First-principles data

Task: estimate the r2SCAN result for a Fe substitutional on Ni (Fe(Ni)) (site 2 of 3) in Mg-Hf-Ni compound MgHf2Ni9 in C2/m (1 in 27).
Answer: average DOS within approximately ±0.4 eV of the Fermi level 0.809 states/eV per atom, spin polarisation in the vicinity of the Fermi level -26.32 %, total magnetic moment per cell 7.684 μB and highest spin moment of any atom 3.124 μB